Simulation summary

r2SCAN+rVV10 predicts that an isolated slab with 6 metal-atom layers built from bulk P21/c ZrO₂ in the (001) orientation (with 2 HCl taken up on each face per 27 Å² cell) (remark: the same calculation in HSE06 missed its lab check; sensitive to the arrangement of H; the k-mesh can miss a band edge) has a mean bulk-based ionization potential (IP) of the top and bottom surfaces of 9.00 eV.